According to r²SCAN+rVV10, Al2MgN4Si(120) surface [#31] has a γ_surf of 2.43 J/m2.

According to r²SCAN+rVV10, BaSn2Sb2 [P63/mmc] has a net magnetic moment μ of 0.00 μ_B/atom.